Calculated properties

Formula	System	Method	Remark	Result
bare TiN(100) surface	reaction ZrCl4 → ZrCl3* + Cl* at a full inhibitor layer of aniline (bound by aniline → C6H6N* + ½ H2; 4.5 per nm²), 1.78 nm² cell, gas at 10 Pa	transition-state theory on r2SCAN+rVV10	not checked against measurements; from a constrained structure, not a true saddle; other bonds change too; the inhibitors move aside, over an unknown barrier; the product can fall back, so it assumes a further step that takes 1 s; the top may be a constrained point on the way into the layer; with estimated vibrations	log₁₀ of the net reaction rate per surface site (s⁻¹) at 150 °C, side reactions ignored -15.4; log₁₀ of the net reaction rate per surface site (s⁻¹) at 250 °C, side reactions ignored -13.2; log₁₀ of the net reaction rate per surface site (s⁻¹) at 350 °C, side reactions ignored -13.1
W(110) (clean surface)	MoCl5 adsorbed on a full inhibitor layer of octylphosphonic acid (bound by OctPO3H2 → PC8H18O3* + ½ H2; 5.4 per nm²), 1.48 nm² cell	rev-vdW-DF2//r2SCAN+rVV10	not checked against measurements; the adsorbed precursor is ionized, so this holds only at about one per cell	adsorption energy for molecular (undissociated) adsorption, negative if favorable -1.46 eV
Ru(0001) (clean surface)	reaction Ru(tmm)(CO)3 → C7H5O3Ru* + H* (by C-H scission; Ru(tmm)(CO)3 = tricarbonyl(trimethylenemethane)ruthenium) at a full inhibitor layer of imidazole (bound by imidazole → C3H3N2* + ½ H2; 4.4 per nm²), less one molecule per cell,, 1.57 nm² cell	rev-vdW-DF2//r2SCAN+rVV10	not checked against measurements	energy change of reaction from isolated reactants to adsorbed products -0.63 eV
(-111) facet of monoclinic HfO2 bearing 2.3 terminal and 2.3 bridging hydroxyl (OH) groups per square nanometer	reaction O-H* + MoO2Cl2 → O-MoO2Cl* + HCl at a full inhibitor layer of (dimethylamino)trimethylsilane (bound by SiMe3(NMe2) + H* → SiC3H9* + C2H7N; 3.1 per nm²), 1.31 nm² cell, gas at 10 Pa	transition-state theory on ωB97M-V//r2SCAN+rVV10	not checked against measurements; from a constrained structure, not a true saddle; the products lie above the transition state; with estimated vibrations	log₁₀ of the net reaction rate per surface site (s⁻¹) at 250 °C, side reactions ignored -10.9; log₁₀ of the net reaction rate per surface site (s⁻¹) at 400 °C, side reactions ignored -8.3; log₁₀ of the net reaction rate per surface site (s⁻¹) at 550 °C, side reactions ignored -6.7
methyl-functionalized amorphous SiO2 (model of SiOCH) with 2.8 Si-CH3/nm² and 1.4 OH/nm²	reaction O-H* + Ru(tmm)(CO)3 → O-Ru(CO)3(tmm·H)* (Ru(tmm)(CO)3 = tricarbonyl(trimethylenemethane)ruthenium) at a full inhibitor layer of 1,3-diisopropylimidazol-2-ylidene (bound by IiPr + H* → C9H17N2*; 0.7 per nm²), 1.45 nm² cell, gas at 10 Pa	transition-state theory on rev-vdW-DF2//r2SCAN+rVV10	not checked against measurements; one patch of a glass that a learned potential made; the product can fall back, so it assumes a further step that takes 1 s; the slab may have a lower form; with estimated vibrations	log₁₀ of the net reaction rate per surface site (s⁻¹) at 150 °C, side reactions ignored -29.0; log₁₀ of the net reaction rate per surface site (s⁻¹) at 250 °C, side reactions ignored -26.1; log₁₀ of the net reaction rate per surface site (s⁻¹) at 350 °C, side reactions ignored -24.2